Computed values

clean (110) facet of W, MoCl5 adsorbed on a full inhibitor layer of 1,2-ethanedithiol (bound by ethanedithiol → C2H4* + 2 S* + H2; 2.0 per nm²), simulation cell cross-section 1.48 nm² by r²SCAN+rVV10 (remark: not checked against measurements) -> molecular adsorption energy (negative if bound) -1.38 eV
isolated neutral O–Kr atom pair, spin-polarized (unrestricted), lowest state found by scalar-relativistic r²SCAN -> net number of unpaired spins (0.15 Å apart) 2, net number of unpaired spins (0.2 Å apart) 2, net number of unpaired spins (0.3 Å apart) 0.00, net number of unpaired spins (0.35 Å apart) 0.00, net number of unpaired spins (0.45 Å apart) 2, net number of unpaired spins (0.5 Å apart) 2
InGaZnO4 (P2/m), Sn on Ga's site next to a vacancy of O, with its cations ordered, on the O site with 1 Ga + 3 In neighbours at a mean 2.15 Å, net spin 0 μB at charge +3 and 1 μB at charge +2, in a metastable form at charge +2 by DD-r²SCAN (remark: one charge is never the lowest (negative U); the pair isn't bound at some charges; from an extrapolated curve; such values missed their lab check) -> relaxation energy (charge +2, from the geometry of charge +3) 1.37 eV
bond cleavage in CH3CH2C* yielding CH3CHC* and H* on the Mo/N-terminated (001) facet of β-phase Mo2N by r²SCAN+rVV10//rev-vdW-DF2 (remark: not checked against measurements) -> reaction energy (each species adsorbed separately) -0.14 eV
an isolated pair of neutral Ar and Au atoms, lowest electronic state found, spin-unrestricted by scalar-relativistic r²SCAN -> net number of unpaired spins (1.3 Å apart) 1, net number of unpaired spins (1.4 Å apart) 1, net number of unpaired spins (1.5 Å apart) 1, net number of unpaired spins (1.6 Å apart) 1, net number of unpaired spins (1.8 Å apart) 1, net number of unpaired spins (2 Å apart) 1
C at the Σ11 (113)[1-10] symmetric tilt grain boundary in fcc Cu, interstitial, 4.72 solute atoms per nm² by r²SCAN -> shortest C-Cu distance 1.97 Å, Bader charge of the C solute -1.02 e, expansion normal to the boundary, relative to the clean one 0.14 Å
polar orthorhombic (Pca21) ZrO2 with Al on 6.25% of the cation sites, Ce on 3.12% of the cation sites and compensating vacancies on 1.56% of the O sites, stress-free, one quasi-random Zr29Al2CeO63 cell by GGA-PBEsol (remark: not checked against measurements) -> mean optical permittivity 5.49
amorphous ternary oxide containing gallium and zinc in a mole ratio of 1 to 5, Zn atom (bonded to 3 O; to 4 O without the defect; 2.32 Å from the defect) at an O vacancy (charge +2; the missing O was bonded to 4 Zn; nearest metals Zn at 2.1 Å, Zn at 2.3 Å, Zn at 2.3 Å, Zn at 2.4 Å and Zn at 2.9 Å) by HSE06 on r²SCAN geometries (remark: such values missed their lab check; a learned potential made the glass) -> quadrupole coupling C_Q of ⁶⁷Zn 55.6 MHz
(021) twin boundary in C54-phase TiSi2, a, b, c in order of increasing length by GGA-PBEsol (remark: not checked against measurements) -> grain boundary energy 1.407 J/m²
bixbyite In2O3 (Ia-3), N on O's site next to a vacancy of O, in the lowest form on its migration path by GGA-PBEsol (remark: a rival form or path lies close; not checked against measurements) -> relaxation volume (charge +1, Fermi level at the valence band top) 4.3 Å³, relaxation volume (charge +1, Fermi level at the conduction band bottom) 9.6 Å³
hafnium(IV) silicate (I41/amd), O-site vacancy (VO), total magnetization (μB): 0 for q = 0, 1 for q = -1 by r²SCAN (remark: one charge is never the lowest (negative U); from an extrapolated curve; such values missed their lab check) -> relaxation energy (charge -1, from the geometry of charge 0) 1.16 eV, Huang Rhys factor (charge -1, from the geometry of charge 0) 53
gas-phase reaction NbCl4(NEtMe) → NbCl4 + NEtMe by PBE0-D3(BJ) -> Nb-N distance to the leaving ligand in the reactant 1.891 Å, total Wiberg-Mayer bond order to the leaving ligand 1.27, relaxed force constant of the bond that breaks 418 N/m, Bader charge on the leaving ligand in the reactant -0.22 e, electronic dissociation energy to unrelaxed fragments 390 kJ/mol